Computed values

HfC (hafnium carbide), (001)-oriented film, about 9 Å thick, with Nb for the outermost Hf
functional: PBE
density of states within about 0.2 eV of the Fermi level: 0.204 states/eV per atom

CoZn4O5 (Immm)
functional: PBE
remark: doubtful
density of states within about 0.4 eV of the Fermi level: 0.318 states/eV per atom
spin polarisation near the Fermi level: -86.43 %

PtSSn (#198), (001) facet, 6.1 Å film
functional: PBE
electron affinity: 4.62 eV

rock-salt BaS (Fm-3m)
functional: GW (G0W0 from PBE)
calculated band gap: 3.42 eV
expt.: band gap = 3.78 eV (rock salt, indirect)

O4RuW (#65), (010) facet, 13.7 Å film
functional: r2SCAN
remark: doubtful: it includes the strain energy of another functional's geometry
surface energy: 1.22 J/m²

S2Se2TiZr (#164)
functional: rev-vdW-DF2
density of states within about 0.4 eV of the Fermi level: 0.357 states/eV per atom

Ca3Cl2Cu2O4 (#139), (101) facet, 3.8 Å film
functional: r2SCAN
work function: 5.27 eV

CrHfN3Ti (#44), (010) facet, 6.5 Å film
functional: optB88-vdW
work function: 3.12 eV

CdHgS2 (#160)
functional: r2SCAN
volume: 25.7 Å³ per atom

NiGa2S4 (nickel gallium sulfide) (#12), neutral native gallium interstitial (Ga_i), 28-atom cell
functional: rev-vdW-DF2
remark: doubtful: the moment doesn't fit the electron count, so bands are partly filled on this k-mesh
net spin moment of the cell: 1.273 μB
largest spin moment on one atom: 0.784 μB

ZnTe (zinc telluride) (#216), antimony-for-tellurium substitution (SbTe), 1 in 16
functional: MACE-MPA-0 (machine-learned potential)
substitution energy: 1.25 eV

fcc gold, (001) facet, 10.4 Å film
functional: EAM (force field)
surface energy: 1.30 J/m²
expt.: Au (Fm-3m): mean surface energy = 1.35 J/m² (solid-vapor interface)